Computed values

formula & space group & theory & remark & electron band mass [m0] \\
\hline
AgIIn$_2$S$_3$ & Cm, monoclinic & DFT (r2SCAN) & - & 0.21 \\
K6Ag2IBr3 & C2 & DFT (PBEsol) & doubtful & 0.76 \\